PBE0-D3(BJ) predicts that gaseous As(iPr)Cl2 has an interatomic distance between the central arsenic atom and the carbon atom of the ligand of 1.977 Å, an interatomic distance between the central arsenic atom and the chlorine atom of the ligand of 2.186 Å, an IAO net atomic charge on the central arsenic atom of 0.71 e and a Q_Bader of the central As of 1.17 e.
harmonic transition-state theory on r²SCAN+rVV10//rev-vdW-DF2 predicts that the reaction BHOC(CH3)(CHC(CH3)(O))* → acac* + BH* on Mo(321) (acac: acetylacetonate) (remark: the same calculation in rev-vdW-DF2 missed its lab check on barriers) has a log10 k_fwd (s⁻¹) at 200 °C of 9.0, a log10 k_fwd (s⁻¹) at 300 °C of 9.7, a log10 k_fwd (s⁻¹) at 400 °C of 10.1 and a log10 of the site-normalized backward rate constant in s⁻¹ at unit coverages, 300 °C of 5.4.
r²SCAN + T-matrix and Boltzmann transport predicts that substitutional Sb on the C site (SbC) in 3C-SiC (N_defect = 1e20 cm^-3, charge state +1, free-carrier scattering omitted) (remark: this method missed its lab check on dopants that give free carriers; the defect's scattering is probably a little low) has a mean phonon-defect scattering rate τ⁻¹ at 2 THz from the force-constant perturbation VK alone of 0.073 ns⁻¹, a mean phonon-defect scattering rate τ⁻¹ at 3 THz from the force-constant perturbation VK alone of 0.43 ns⁻¹, a mean phonon-defect scattering rate τ⁻¹ at 4 THz from the force-constant perturbation VK alone of 1.7 ns⁻¹, a mean phonon-defect scattering rate τ⁻¹ at 6 THz from the force-constant perturbation VK alone of 16 ns⁻¹, a mean phonon-defect scattering rate τ⁻¹ at 8 THz from the force-constant perturbation VK alone of 160 ns⁻¹ and a mean phonon-defect scattering rate τ⁻¹ at 12 THz from the force-constant perturbation VK alone of 91 ns⁻¹.
ωB97M-V//ωB97X-D3(BJ) gives the gas-phase abstraction Ir(acac)(cod) + OH → Ir(CH3C(O)CHC(CH2)O)(cod) + H2O (acac: acetylacetonate, cod: 1,5-cyclooctadiene) a quantum tunnelling correction factor at 100 °C from the Eckart model for the highest transition state of 1, a quantum tunnelling correction factor at 200 °C from the Eckart model for the highest transition state of 1, a quantum tunnelling correction factor at 300 °C from the Eckart model for the highest transition state of 1 and a quantum tunnelling correction factor at 400 °C from the Eckart model for the highest transition state of 1.
r²SCAN gives Cl_O in amorphous In-Ga-Zn-O (In:Ga:Zn = 10:1:1) (replacing O that was bonded to In at 2.15, 2.15, 2.21 and 2.21 Å, Fermi energy at the conduction band edge, with respect to ½Cl2 and ½O2) (remark: a learned potential made the glass; not checked against measurements; one site in one model) an energy of formation for charge state +1 of 2.47 eV.
r²SCAN+rVV10 predicts that the band of the Si-H stretch of SiH bonded to three Si (2 modes per cell) at the reacting site before the step Si2H5* → SiH* + SiH4(g) (at two bonded surface atoms (Si-Si2H5 and Si-H)) on otherwise hydrogen-terminated Si(110) surface (1.3 nm² surface cell) has a minimum harmonic wavenumber among the band's modes of 2152 cm^-1 and a harmonic frequency ω of the band's highest-frequency mode of 2170 cm^-1.
r²SCAN+rVV10 gives P42/nmc tetragonal HfO2 containing 50% zirconium on the metal sites (unstressed, disorder represented by a single Hf16Zr16O64 quasirandom cell) a shortest lattice parameter of the pseudocubic cell of 5.064 Å, an intermediate edge length of the pseudocubic cell of 5.064 Å and a longest edge of the pseudocubic cell of 5.190 Å.
rev-vdW-DF2 with HSE06 band edges gives interstitial Cr (Cr(i)) in monoclinic Ga2O3 (Δμi = 0 for all elements, relative to the elemental phases) (remark: a lower state may be missing; an unsure finite-size correction; not checked against measurements) a formation energy (EF = Eg/2) of -0.14 eV and a most stable charge state with the Fermi level at midgap of 3 e.
r²SCAN+rVV10 gives wz-AlN:Ca,Hf with 8.33% Ca and 8.33% Hf as percentages of all cation sites (unstressed, disorder represented by a single Al40Ca4Hf4N48 quasirandom cell) an ECN of N of 3.7 and an average bond distance of N to its bonded neighbors of 1.917 Å.
B2GP-PLYP-D3(BJ)//ωB97X-D3(BJ) predicts that the gas-phase dissociative ionization e⁻ + SiMeBr2 → SiBr2 + CH3⁺ + 2 e⁻ (remark: not checked against measurements) has a thermochemical threshold Eth(0 K) of 11.82 eV.
r²SCAN gives an In atom (bonded to 5 O; to 6 O without the defect; 2.58 Å from the defect) at an O vacancy holding one H (charge -1; as H on metal; the missing O was bonded to 3 Ga; nearest metals In at 1.6 Å, Zn at 1.7 Å, In at 2.6 Å, Ga at 2.7 Å and Zn at 3.9 Å) in a-In–Ga–Zn–O with cation ratio In:Ga:Zn = 1:2:1 (remark: such values missed their lab check, which had only other elements; a learned potential made the glass; metals trap two of the electrons, and in HSE06 such forms are almost never as stable as charge +1) a ¹¹⁵In quadrupolar coupling constant C_Q of 143 MHz and an electric field gradient asymmetry parameter of 0.55.
harmonic transition-state theory on RPBE//rev-vdW-DF2 predicts that the reaction cyclo[C(CH2CH3)(SiH)CHCHCHCH]* → (EtCp)* + SiH* on Si-terminated NiSi2(111) (remark: no saddle, as the path falls straight to the products) has a log10 k_fwd (s⁻¹) at 200 °C of 10.6, a log10 k_fwd (s⁻¹) at 300 °C of 11.2, a log10 k_fwd (s⁻¹) at 400 °C of 11.6 and a log10 of the site-normalized backward rate constant in s⁻¹ at unit coverages, 300 °C of 8.5.
PBE0-D3(BJ) gives the gas-phase reaction CoCp(CO)(NMe3) → CoCp(NMe3) + CO (remark: a ground state's spin is unsure) an interatomic distance from cobalt to the carbon atom of the leaving ligand in the reactant of 1.782 Å, a total Mayer-Wiberg bond order to the leaving ligand of 0.97, a relaxed force constant of the bond that breaks of 267 N/m, a Bader charge of the leaving ligand in the reactant of -0.30 e and an electronic dissociation energy to unrelaxed fragments of 183 kJ mol⁻¹.
HSE06//r²SCAN+rVV10 gives the reaction OH(surface) + HCl(g) → Cl(surface) + H2O(g) on amorphous HfO2 with an initial OH coverage of 6.7 nm⁻², after substitution of 1.7 OH/nm² by Cl (1.20 nm² supercell) (remark: not checked against measurements; a rebuilt layer, which a real surface needn't reach; one patch of a glass that a learned potential made) an integral reaction energy at this coverage, averaged from zero coverage of -0.51 eV and a mean energy change of the reaction on going from 0.8 nm⁻² to this coverage of -0.31 eV.
r²SCAN predicts that interstitial Cl in amorphous Ga-Zn oxide (Ga:Zn = 5:1) (charge -1, as a chloride ion, with Cl bonded to Zn at 2.26 Å, Ga at 2.49 Å, Zn at 2.76 Å) (remark: a learned potential made the glass) has a highest harmonic wavenumber of the defect with the host atoms frozen of 286 cm^-1 and a QTAIM charge of that Cl atom of -0.65 e.
B2GP-PLYP-D3(BJ)//ωB97X-D3(BJ) gives the gas-phase dipolar dissociation e⁻ + SI → S⁺ + I⁻ + e⁻ (remark: not checked against measurements) a thermochemical threshold Eth(0 K) of 9.45 eV.
r²SCAN with semicore states predicts that a Ga atom (bonded to 4 O at 1.82 to 1.89 Å) in amorphous In-Ga-Zn oxide (In:Ga:Zn = 5:1:6) (defect-free, quenched sample 4) (remark: such values missed their lab check; a learned potential made the glass) has a ⁷¹Ga quadrupole coupling constant (C_Q) of 9.6 MHz.
ωB97X-D3(BJ) predicts that gaseous MoCp2Br⁺ (singlet, cation of: bromobis(cyclopentadienyl)molybdenum) (remark: a ground state's spin is unsure) has a vibrational zero-point energy of 4.733 eV.
r²SCAN+rVV10 gives a freestanding anatase (I41/amd) TiO2 (112) slab with 6 cation layers (in-plane lattice: relaxed, reference area: as cut, surfaces: bare) (remark: not checked against measurements) a lower principal in-plane strain from the bulk's lattice (positive if tensile) of -0.29 %, a higher principal in-plane strain from the bulk's lattice (positive if tensile) of 1.37 % and an energy gained by relaxing the in-plane lattice of 2.8 meV per cation.
ωB97M(2) with measured sublimation enthalpies gives the reaction Ru(dmpd)2(g) + 28 H2O(g) → Ru(s) + 14 CO2(g) + 39 H2(g) (dmpd: 2,4-dimethylpentadienyl) (remark: the same calculation in ωB97M-V missed its lab check) a reaction enthalpy at 298 K of 11.84 eV.
r²SCAN+rVV10 gives Hf0.5Zr0.5O2 in the tetragonal P42/nmc structure with Al replacing 12.5% of the cations and F replacing 6.25% of the anions (unstressed, disorder represented by a single Hf14Zr14Al4O60F4 quasirandom cell) (remark: not checked against measurements; the tetragonal cell is distorted, and is tetragonal only on average) a shortest lattice parameter of the pseudocubic cell of 5.023 Å, an intermediate edge length of the pseudocubic cell of 5.035 Å and a longest edge of the pseudocubic cell of 5.227 Å.
HSE predicts that substitutional Nb on the Ga site (NbGa) in GaN (net spin moment: 0 μB for charge +2, 1 μB for charge +1) (remark: such values missed their lab check) has an emission bandwidth at 0 K for hole capture by a center of charge +1 of 0.46 eV.
B3LYP-D4/C-PCM gives the fifth transition state in the aqueous cleavage of the Si-N bond of Si(NH2)2F-NHSiH3 (a cluster model of silicon nitride) by H3PO4 (4 further explicit waters, etchant at 1 mol/L, associative path; at this point: 2 H transfers) a Si-N bond distance (bond to the leaving group) of 1.869 Å and a magnitude of the imaginary wavenumber of 1109 cm^-1.
HSE06-D3(BJ)//r²SCAN+rVV10 predicts that GeCl4 adsorbed on methylated amorphous SiO2 (a model of SiOCH), with 2.8 Si-CH3 and 1.4 OH per nm² (1.45 nm² cell) (remark: not checked against measurements; one patch of a glass that a learned potential made; the slab may have a lower form) has an E_ads of the molecule (negative = bound) of -0.61 eV.